According to r2SCAN, interstitial He in PdAl2 (space group Fm-3m) has a change of the cell's net moment with one He atom added of 0.00 μB. According to r2SCAN+rVV10, the cesium mercury oxide Cs2HgO2 (space group I4/mmm, No. 139) has a computed band gap of 2.46 eV. According to r2SCAN, MoVAgTeO8 (space group P21/c, No. 14) has a formation energy of -1.69 eV per atom. At the HSE06 level, Zr2ScBa3O8F (space group P4mm, No. 99) shows a net magnetic moment of 0.00 μB per atom. According to r2SCAN, a H interstitial (H_i) in antifluorite magnesium stannide has a volume that one added H atom takes up of 10.8 Å³ and a change of the cell's net moment with one H atom added of 0.00 μB. At the r2SCAN+U level, FeMgGe2O6 (space group C2/c, No. 15) shows a largest atomic moment of 3.46 μB, a magnetisation of 0.00 T and a lead of parallel spins over the best other order of -2 meV per magnetic atom. At the r2SCAN level, the bismuth hafnium zirconium oxide BiHf4Zr3O16 (space group P1, No. 1) shows a shear modulus of 101 GPa and a Young's modulus of 258 GPa. At the r2SCAN level, MgPt9Au4 (space group Cmmm) (no spin) shows a density of 19.20 g/cm³, a cohesive energy of 4.92 eV/atom and a states at Fermi level of 0.63 per eV per atom. According to HSE06, TaHf2Ba3KO10 (space group P4/mmm, No. 123) has a computed band gap of 2.17 eV. According to r2SCAN, the lanthanum aluminum telluride La3AlTe6 (space group Cmc21, No. 36) has a formation energy of -1.54 eV per atom. According to r2SCAN, the palladium tin silicide Pd6SnSi2 (space group P-6, No. 174) has a shear modulus of 50 GPa and a Young's modulus of 137 GPa. At the HSE06 level, Ti2Sc2N5H (space group C2, No. 5) shows a volume of 10.3 Å³ per atom. At the r2SCAN level, the (221) face of intermetallic FeCoNi2 (space group P4/mmm, No. 123) shows a work function of 4.57 eV. According to HSE06, GeMo2O8 (space group Pnnm) has a net magnetic moment of 0.00 μB per atom. At the r2SCAN+rVV10 level, Zn2Ga2SbAsTe2 (space group Pm) shows a density of 5.61 g/cm³ and a cohesive energy of 2.93 eV/atom. According to r2SCAN+U+rVV10, the (130) surface of KMoReO7 (space group Cmc21) has a surface energy of 0.47 J/m².